Simulation summary

PbCdSe2 in Pnma, orthorhombic by r2SCAN+rVV10 => theoretical Eg 1.9 eV
LiEuF3 in Pnma, orthorhombic by r2SCAN+rVV10 => theoretical Eg 1.6 eV
DyNiB4 in Imma, orthorhombic by DFT (PBE) (remark: 4f levels left out) => theoretical Eg 0.0 eV
MnCoAs in P63/mmc, hexagonal by r2SCAN meta-GGA => theoretical Eg 0.0 eV